DFT results

We ran r2SCAN-D4/SMD//B3LYP-D4 on HF2⁻-induced Si–Si cleavage of SiH2(OH)-SiH3 in water (cluster model for Si) (3 further explicit waters, etchant at 1 mol/L, associative path) (remark: this method missed its lab check) and found that its G(product complex) − G(separated reactants) at 25 °C is -100.3 kJ mol⁻¹.
When an In atom (bonded to 6 O; to 5 O without the defect; 3.76 Å from the defect) at interstitial H (charge -1; as a hydroxyl; nearest metals In at 2.6 Å, In at 2.6 Å, In at 2.8 Å, In at 2.9 Å and In at 3.0 Å) in amorphous In-Ga-Zn-O (In:Ga:Zn = 10:1:1) is calculated with HSE06 on r2SCAN geometries (remark: such values missed their lab check, which had only other elements; a learned potential made the glass; it may ionize in a larger cell; metals trap two of the electrons, and in HSE06 such forms are almost never as stable as charge +1; includes a lasting rearrangement of the glass), the C_Q(¹¹⁵In) is 113 MHz.
When an O atom (bonded to 2 Ga and 1 Zn at 1.80 to 1.99 Å) in InGaZnO4 (amorphous, low density, 4.75 g/cm³) (defect-free, quenched sample 4) is calculated with r2SCAN meta-GGA (remark: such values missed their lab check; a learned potential made the glass), the oxygen-17 quadrupolar coupling C_Q is 5.82 MHz and the electric-field-gradient (EFG) asymmetry η is 0.69.
We ran transition-state theory on rev-vdW-DF2//r2SCAN+rVV10 on the reaction O-H* + Ru(dmpd)2 → O-Ru(dmpd)* + Hdmpd (Ru(dmpd)2 = bis(2,4-dimethylpentadienyl)ruthenium) on amorphous MoO3 with 4.1 OH per nm² (a model of molybdenum's native oxide) (1.46 nm² cell, gas at 10 Pa) (remark: this method missed its lab check on sticking probabilities; a structure isn't fully relaxed; an upper limit; from a constrained structure, not a true saddle; includes a surface proton's move; its electronic state is in doubt; one patch of a glass that a learned potential made; with estimated vibrations) and found that its activation energy for reaction out of the adsorbed state from the Arrhenius equation at 250 °C is 1.34 eV and its log10 of the rate constant from the adsorbed state in s⁻¹ at 250 °C is -0.3.
When solid Sn(tBu)2(C5H4NSe)2 (C5H4NSe has SMILES [Se-]c1ccccn1) (molecular crystal, space group C2, 1 formula unit per primitive cell) is calculated with PBE0-D4//rev-vdW-DF2 (remark: the same calculation in rev-vdW-DF2 missed its lab check on differences between like compounds; melting and decomposition are ignored; this method overstates metal-organics' vapor pressures, on average over tenfold), the log10 of the vapor pressure in Pa at 25 °C is -6.7, the log10 of the vapor pressure in Pa at 175 °C is 1.1, the log10 of the vapor pressure in Pa at 225 °C is 2.7, the log10 of the vapor pressure in Pa at 275 °C is 4.0 and the T_subl at p_sat = 1 Torr is 478 K.
We ran CCSD(T)//ωB97X-D3(BJ) on the gas-phase ion-pair formation e⁻ + InCl(OEt) → In(OEt)⁺ + Cl⁻ + e⁻ (remark: not checked against measurements) and found that its thermodynamic energy threshold E_thr at 0 K is 6.76 eV.
We ran HSE06 hybrid DFT on N_O with added H near the a-HfO2/a-InGaZn4O7 interface (6.7 Å into the amorphous InGaZn4O7 from interface 1) (remark: one site in one model; includes a wider rearrangement of the stack; the passivant doesn't stay bonded at the defect; not checked against measurements) and found that its Eb(H) at constant q = +1 (vs. free H atom, Eb > 0 means bound) is 3.37 eV.
When a Zn atom (bonded to 4 O; 3.74 Å from the defect) at an O vacancy holding one H (charge -1; as H on metal; the missing O was bonded to 1 Ga and 3 Zn; nearest metals Zn at 1.5 Å, Zn at 1.6 Å, Zn at 1.8 Å, Zn at 2.0 Å and Zn at 3.3 Å) in amorphous Ga-Zn oxide (Ga:Zn = 1:2) is calculated with HSE06 on r2SCAN geometries (remark: such values missed their lab check; a learned potential made the glass; metals trap two of the electrons, and in HSE06 such forms are almost never as stable as charge +1), the nuclear quadrupole coupling constant C_Q of ⁶⁷Zn is -21.7 MHz.
We ran RPBE ΔSCF on r2SCAN+rVV10 geometries on an N atom (in C8H23HfN4; bonded to 2 C and Hf, and to W of the surface; one of 3 alike) of reacted Hf(NMe2)4 (split into C8H23HfN4 (on W) and H (on W)) on bare (110)-oriented tungsten surface (coverage 0.88 per nm²) (remark: not checked against measurements; other products may be lower) and found that its ΔBE(N 1s) vs. N bonded to 2 C and Hf in Hf(NMe2)4(g) after adding Φ of the adsorbate-free surface is 0.63 eV.
When an Al atom (in CH3Al; bonded to C, and to O and 2 Ru of the surface) of reacted AlHMe2 (split into CH4Al (on O and Ru) and CH3 (on Ru)) on Ru(0001) surface with a 1/4 ML p(2×2) oxygen adlayer in hcp hollow sites (coverage 0.99 per nm²) is calculated with r2SCAN on r2SCAN+rVV10 geometries (remark: other products may be lower), the Bader atomic charge q(Al) in the electronic ground state is 2.18 e, the QTAIM charge of Al in the presence of the core hole, including the hole's charge is 1.60 e and the change in adsorbate Bader electron population from the ground state to the core-hole state (overestimates electron transfer) is 1.41.
When In on Ge's site in α-quartz GeO2 in P3121 is calculated with r2SCAN with HSE06 band edges + a polaron self-interaction correction (remark: such peaks were too low in GaN; this method missed its lab check on levels), the emission maximum assuming radiative electron capture by a center of charge 0 is 1.85 eV.
We ran PBE0-D3(BJ)//ωB97X-D3(BJ) on the gas-phase ion-pair formation e⁻ + SnCl3(NEt2) → SnCl3⁻ + NEt2⁺ (rearranged) + e⁻ (remark: not checked against measurements) and found that its thermodynamic energy threshold E_thr at 0 K is 3.55 eV.